Simulation summary

According to transition-state theory on ωB97M-V//r2SCAN+rVV10, the reaction N-H* + Ru(EtCp)(dmpd) → N-Ru(dmpd)* + EtCpH (Ru(EtCp)(dmpd) = (2,4-dimethylpentadienyl)(ethylcyclopentadienyl)ruthenium) at a full inhibitor layer of acetic acid (bound by AcOH + NH2* → C2H3O2* + NH3; 4.3 per nm²), less one molecule per cell, on a-Si3N4 with 4.3 NH2/nm² and 4.3 NH/nm² (1.16 nm² slab cell, gas phase at 10 Pa) (remark: not checked against measurements; a spectator ligand has slipped on or left its metal; its edge-sharing tetrahedra may be unusually reactive; one patch of a glass that a learned potential made; the slab has a lower form; with estimated vibrations) has a log₁₀ of the net reaction rate per surface site (s⁻¹) at 150 °C, side reactions ignored of -28.9, a log₁₀ of the net reaction rate per surface site (s⁻¹) at 250 °C, side reactions ignored of -23.9 and a log₁₀ of the net reaction rate per surface site (s⁻¹) at 350 °C, side reactions ignored of -20.5.
According to transition-state theory on HSE06-D3(BJ)//r2SCAN+rVV10, the reaction O-H* + MoO2Cl2 → O-MoO2Cl* + HCl at a full inhibitor layer of methanesulfonic acid (bound by MeSO3H + OH* → CH3SO3* + H2O; 3.4 per nm²), less one molecule per cell, on a-SiO2 slab with 4.1 surface OH per nm² (1.45 nm² slab cell, gas phase at 10 Pa) (remark: not checked against measurements; one patch of a glass that a learned potential made; the slab has a lower form; with estimated vibrations) has a log₁₀ of the net reaction rate per surface site (s⁻¹) at 250 °C, side reactions ignored of -3.3, a log₁₀ of the net reaction rate per surface site (s⁻¹) at 400 °C, side reactions ignored of -2.8 and a log₁₀ of the net reaction rate per surface site (s⁻¹) at 550 °C, side reactions ignored of -2.5.